Formula	Space group	Method	Remark	Total energy with respect to the P4/mmm configuration with 33% unlike-atom pairs [meV atom⁻¹]
FeCoAl2	I4/mmm	BEEF-vdW	doubtful: it includes the strain energy of another functional's geometry	-4.738